First-principles data

HISS run on hexagonal La2O3 (P-3m1), Ge on La's site, net spin 1 μB at charge -2 and 0 μB at charge -3 (remark: one charge is never the lowest (negative U); it has rearranged away from the named sites; the host also self-traps holes; such values missed their lab check) finished: vertical emission energy for radiative capture of a hole by the defect in charge state -3 = 3.85 eV, vertical optical ionization energy, hole to the valence band, initial charge state -2 = 5.80 eV
HISS run on bixbyite diindium trioxide (Ia-3, #206), substitutional C impurity at the O site, μ_tot(q = +3) = 1 μB, μ_tot(q = +2) = 0 μB (remark: it has rearranged away from the named sites; a lower state was found; one charge is never the lowest (negative U); the host also self-traps holes; such values missed their lab check) finished: vertical emission energy for radiative capture of a hole by the defect in charge state +2 = 0.95 eV, vertical optical ionization energy, hole to the valence band, initial charge state +3 = 3.19 eV
HISS run on monoclinic hafnium(IV) oxide (P21/c, #14), S–H complex (S_O–H_i), 3-coordinate O site, mean O–Hf bond length 2.08 Å, spin-only moments 1 μB (charge +2) and 0 μB (charge +1) (remark: it has rearranged away from the named sites; one charge is never the lowest (negative U); such values missed their lab check) finished: vertical emission energy for radiative electron capture at charge state +2 = 3.16 eV, vertical photoionization energy for electron emission from charge state +1 = 5.95 eV
HSE06 hybrid DFT run on monoclinic ZrO2 (P21/c), Bi on Zr's site, net spin 0 μB at charge +1 and 1 μB at charge 0 (remark: one charge is never the lowest (negative U); such energies were too low in their lab check) finished: vertical emission energy for radiative electron capture at charge state +1 = 2.05 eV, vertical photoionization energy for electron emission from charge state 0 = 4.21 eV
HISS run on rutile TiO2 (P42/mnm), Re on Ti's site, net spin 1 μB at charge +2 and 2 μB at charge +1, in a metastable form at charge +1 (remark: depends on the cell's size; such values missed their lab check) finished: vertical emission energy for radiative electron capture at charge state +2 = 0.71 eV, vertical photoionization energy for electron emission from charge state +1 = 2.67 eV
HSE06 hybrid DFT run on zincblende gallium monoarsenide (F-43m, #216), Ga–H complex (Ga_As–H_i), μ_tot(q = +1) = 0 μB, μ_tot(q = 0) = 1 μB (remark: the spin is unsure; such energies were too low in their lab check) finished: vertical emission energy for radiative electron capture at charge state +1 = 0.65 eV, vertical photoionization energy for electron emission from charge state 0 = 1.35 eV, vertical optical ionization energy, hole to the valence band, initial charge state +1 = 0.70 eV
r2SCAN meta-GGA run on cubic boron monoarsenide (F-43m, #216), H interstitial, M_tot = 1 μ_B at q = 0, M_tot = 0 μ_B at q = -1, metastable state at q = 0 (remark: such energies were too low in their lab check) finished: vertical emission energy for radiative electron capture at charge state 0 = 0.55 eV, vertical optical ionization energy, hole to the valence band, initial charge state 0 = 0.83 eV
r2SCAN meta-GGA run on wurtzite gallium mononitride, P–vacancy complex (P_N–V_N), μ_tot(q = +3) = 0 μB, μ_tot(q = +2) = 1 μB (remark: one charge is never the lowest (negative U); one charge would lose its carrier to a band; such energies were too low in their lab check) finished: vertical emission energy for radiative electron capture at charge state +3 = 1.60 eV, vertical optical ionization energy, hole to the valence band, initial charge state +3 = 0.76 eV
HISS run on α-aluminum(III) oxide (R-3c, #167), substitutional Ni impurity at the Al site, μ_tot(q = -1) = 2 μB, μ_tot(q = -2) = 1 μB (remark: such values missed their lab check) finished: vertical emission energy for radiative electron capture at charge state -1 = 0.32 eV, vertical photoionization energy for electron emission from charge state -2 = 3.43 eV, vertical emission energy for radiative capture of a hole by the defect in charge state -2 = 6.01 eV, vertical optical ionization energy, hole to the valence band, initial charge state -1 = 9.13 eV
HISS run on β-trisilicon tetranitride, substitutional Tc impurity at the Si site, μ_tot(q = 0) = 1 μB, μ_tot(q = -1) = 0 μB (remark: such values missed their lab check) finished: vertical emission energy for radiative electron capture at charge state 0 = 2.39 eV, vertical photoionization energy for electron emission from charge state -1 = 3.83 eV, vertical emission energy for radiative capture of a hole by the defect in charge state -1 = 2.80 eV, vertical optical ionization energy, hole to the valence band, initial charge state 0 = 4.23 eV
HISS run on 4H-carborundum (P63mc, #186), F–vacancy complex (F_C–V_C), both on k sites of C, spin moment 1 μB in charge state +2 and 0 μB in charge state +1, metastable in charge state +1 (remark: such values missed their lab check) finished: vertical emission energy for radiative electron capture at charge state +2 = 1.42 eV, vertical photoionization energy for electron emission from charge state +1 = 2.56 eV, vertical emission energy for radiative capture of a hole by the defect in charge state +1 = 1.12 eV, vertical optical ionization energy, hole to the valence band, initial charge state +2 = 2.26 eV
HISS run on InGaZnO4 (P2/m), Sn on Ga's site next to a vacancy of In, with its cations ordered, on the In site with 6 O neighbours at a mean 2.19 Å, net spin 2 μB at charge +2 and 1 μB at charge +1 (remark: the same atoms are lower as another defect; such values missed their lab check) finished: vertical emission energy for radiative electron capture at charge state +2 = 1.48 eV, vertical optical ionization energy, hole to the valence band, initial charge state +2 = 2.56 eV
HSE06 hybrid DFT run on rutile germanium(IV) oxide (P42/mnm, #136), substitutional vanadium impurity at the Ge site, μ_tot(q = 0) = 1 μB, μ_tot(q = -1) = 2 μB (remark: such energies were too low in their lab check) finished: vertical emission energy for radiative electron capture at charge state 0 = 0.20 eV, vertical photoionization energy for electron emission from charge state -1 = 1.98 eV, vertical emission energy for radiative capture of a hole by the defect in charge state -1 = 1.79 eV, vertical optical ionization energy, hole to the valence band, initial charge state 0 = 3.57 eV
r2SCAN meta-GGA run on periclase (magnesium monoxide), substitutional Ni impurity at the Mg site, μ_tot(q = +2) = 0 μB, μ_tot(q = +1) = 1 μB (remark: such energies were too low in their lab check) finished: vertical emission energy for radiative electron capture at charge state +2 = 4.09 eV, vertical optical ionization energy, hole to the valence band, initial charge state +2 = 1.60 eV
r2SCAN meta-GGA run on c-boron nitride, substitutional Co impurity at the B site, μ_tot(q = +1) = 1 μB, μ_tot(q = 0) = 2 μB (remark: such energies were too low in their lab check) finished: vertical emission energy for radiative electron capture at charge state +1 = 3.61 eV, vertical photoionization energy for electron emission from charge state 0 = 4.50 eV, vertical emission energy for radiative capture of a hole by the defect in charge state 0 = 0.50 eV, vertical optical ionization energy, hole to the valence band, initial charge state +1 = 1.38 eV
HISS run on 3C-gallium monophosphide, substitutional Sb impurity at the Ga site, μ_tot(q = +2) = 0 μB, μ_tot(q = +1) = 1 μB (remark: such values missed their lab check) finished: vertical emission energy for radiative electron capture at charge state +2 = 0.90 eV, vertical photoionization energy for electron emission from charge state +1 = 1.51 eV, vertical emission energy for radiative capture of a hole by the defect in charge state +1 = 1.03 eV, vertical optical ionization energy, hole to the valence band, initial charge state +2 = 1.65 eV